Q: What does DFT-r2SCAN give for Co2NiPt3 (P-3m1) (remark: the magnetic order is undecided)?
A: The total magnetic moment per atom is 1.00 Bohr magnetons per atom.

Q: What does DFT-r2SCAN give for Zr7VFeNi7As8 (Pm)?
A: The largest local moment is 2.21 μB, the μ_0M_s is 0.00 T, the absolute value of the spin polarization at EF is 0.00 % and the energy change from FM to the most stable non-FM ordering is -55 meV per magnetic atom.

Q: What does an optimally tuned hybrid (PBE-based) give for tetragonal YOCl?
A: The tuned short-range Fock exchange fraction α is 25.9 % and the quadratic spread of the Wannier function used to tune the functional is 1.27 Å².

Task: estimate the DFT-r2SCAN result for Na2SeS (P-3m1).
Answer: clamped-ion permittivity ε∞ computed with the r2SCAN functional 4.40

Q: What does r²SCANh give for Sr16Au2Zr3Ti11O48 (P1)?
A: The calculated band gap including spin-orbit coupling is 1.48 eV, the mass per unit volume is 5.60 g cm⁻³ and the energy relative to the most stable decomposition products is 52 meV per atom.

Task: estimate the DFT-r2SCAN result for the H(i) defect in Y5Pd2Cu2 (I4/mmm).
Answer: Δμ_tot of the cell upon incorporation of a single H atom -0.91 μB

Q: What does DFT-r2SCAN give for La3Th2Ti2N8 (C2/m)?
A: The E_f is -1.74 eV atom⁻¹.

Task: estimate the DFT-r2SCAN result for a (11-2)-oriented surface of La2PtGe (P2_1/m).
Answer: vacuum work function 3.17 eV

Task: estimate the DFT-r2SCAN result for MgScTi2CN3 (P4/mmm).
Answer: bulk modulus K 233 GPa

Task: estimate the DFT-r2SCAN result for the (11-20) surface of SrLaIn2As3 (P3m1) (remark: on (11−20), with the saddle 0.35 eV below the gas).
Answer: energy barrier for dissociating gaseous NH3 on the surface (r²SCAN) 0.00 eV

Task: estimate the the study of adsorption in HSE06+D4 (starting from r²SCAN's structures) result for a (001)-oriented surface of Hf17Ge18 (P2_1).
Answer: nitrogen adsorption energy E_ads at the HSE06-D4 level -1.15 eV

Task: estimate the r²SCAN+rVV10 result for β-SeO2.
Answer: EST(h⁺) 0.40 eV and hole polaron level above the VBM 1.36 eV

Q: What does r²SCAN+rVV10 give for the (100) surface of Ca3LaAsSe3 (I-43m)?
A: The valence band maximum below the vacuum level is 4.44 eV.

Task: estimate the r²SCAN+U result for CoVO4 (P2/c).
Answer: mass per unit volume 5.33 g cm⁻³ and energy relative to the most stable decomposition products 72 meV per atom

Task: estimate the r²SCANh result for NaBa31Ti7PN32 (P1).
Answer: mass per unit volume 5.60 g cm⁻³

Q: What does vdW-DF3-opt2 give for Mo2SeS3 (P3m1)?
A: The total magnetic moment per atom is 0.00 Bohr magnetons per atom.

Q: What does DFT-r2SCAN give for a (112)-oriented surface of Ca2NiSi3 (Fddd) (no spin)?
A: The vacuum work function is 3.77 eV.

Q: What does RPBE give for a (01-18)-oriented surface of Ni2Cu2Zn3Sn (R-3m)?
A: The H adsorption energy (RPBE) is -0.17 eV.

Task: estimate the r²SCAN+rVV10 result for the (0001) surface of CuNb3F18 (R-3).
Answer: VBM depth below vacuum (semi-local functional) 10.65 eV and electron affinity (semilocal DFT) 8.56 eV

Q: What does DFT-r2SCAN give for Nb2GeB3 (Cmcm)?
A: The bulk modulus K is 224 GPa.

Task: estimate the DFT-HSE06 result for Sr3P2O (P4/mbm).
Answer: calculated smallest direct gap 1.86 eV and calculated band gap including spin-orbit coupling 1.09 eV

Q: What does DFT-PBEsol give for Sr2Cu(AsO4)2 (C2/m)?
A: The mass per unit volume is 4.33 g cm⁻³ and the energy relative to the most stable decomposition products is 33 meV per atom.

Q: What does r²SCAN0 give for RbCa23Zr3TaO32 (Fmm2)?
A: The calculated Eg is 6.73 eV.

Task: estimate the DFT-r2SCAN result for a dilute Cu solute in Ti2NbWC4 (I-4m2).
Answer: solution enthalpy ΔH_sol of copper 2.23 eV, copper solution energy E_sol at saturation 2.23 eV, volume change per Cu solute atom 9.0 Å3 and change in heat of solution ΔH_sol on going from the elemental reference to saturation 0.00 eV